{"compound": "TiO₂(001) (anatase, hydroxylated, terminal OH at 4.7 nm⁻²)", "system": "surface Ti atom (bonded to 5 O, and to O of the adsorbate; 1.6 Å below the adsorbate-free surface's top heavy atom; one of 2 alike) beside intact adsorbed Si(nPr)(OMe)3, adsorbed at an areal density of 0.78/nm²", "method": "r2SCAN ΔSCF on r2SCAN+rVV10 geometries", "remark": "its lab check passed, but had no case like this; the real surface's full reconstruction is left out; its calibration, in a metal, may not carry over; less sure, as electrons probably drifted into a level that the hole pulls down; less sure for a transition metal in a compound", "core-level Ti 2p3/2 binding energy (from the vacuum level of the adsorbate-free surface, calibrated to one measured line) [eV]": 463.41}
{"compound": "bare TiN(100) surface", "system": "surface Ti atom (bonded to 5 N, and to F of the adsorbate; 0.1 Å below the adsorbate-free surface's top heavy atom; one of 2 alike) beside intact adsorbed CF2, adsorbed at an areal density of 0.86/nm²", "method": "PBEsol ΔSCF on r2SCAN+rVV10 geometries", "remark": "its lab check passed, but had no case like this; its calibration, in a metal, may not carry over", "core-level Ti 2p3/2 binding energy (from the Fermi level, calibrated to one measured line) [eV]": 454.79}
{"compound": "bare (001) surface of C54-TiSi₂", "system": "surface Ti atom (bonded to 7 Si, and to N and Ti of the adsorbate; 0.2 Å above the adsorbate-free surface's top heavy atom) beside reacted Ti(NEtMe)4 (split into C9H24N3Ti (on Si and Ti) and C3H8N (on Ti)), adsorbed at an areal density of 0.64/nm²", "method": "PBEsol ΔSCF on r2SCAN+rVV10 geometries", "remark": "its lab check passed, but had no case like this; the thin slab distorts; the surface is metastable, as it has a lower form; its calibration, in a metal, may not carry over; other products may be lower", "core-level Ti 2p3/2 binding energy (from the Fermi level, calibrated to one measured line) [eV]": 454.14}
{"compound": "clean amorphous Al₂O₃ surface", "system": "Ti atom (bonded to 4 Cl, and to 2 O of the surface) of intact adsorbed TiCl4, adsorbed at an areal density of 0.90/nm²", "method": "r2SCAN ΔSCF on r2SCAN+rVV10 geometries", "remark": "its lab check passed, but had no case like this; one small patch, and a learned potential made the glass; its calibration, in a metal, may not carry over; at best metastable, as a reacted form is lower; less sure, as electrons probably drifted into a level that the hole pulls down; less sure for a transition metal in a compound", "core-level Ti 2p3/2 binding energy (from the vacuum level of the adsorbate-free surface, calibrated to one measured line) [eV]": 464.15}
{"compound": "bare Ir(111)", "system": "Ti atom (bonded to 4 I, and to 4 Ir of the surface) of intact adsorbed TiI4, coverage 0.98 per nm²", "method": "r2SCAN ΔSCF on r2SCAN+rVV10 geometries", "remark": "its lab check passed, but had no case like this; partly dissociated, with a bond stretched by over 18%; its calibration, in a metal, may not carry over; at best metastable, as a reacted form is lower; less sure for a transition metal in a compound", "core-level Ti 2p3/2 binding energy (from the Fermi level, calibrated to one measured line) [eV]": 454.53}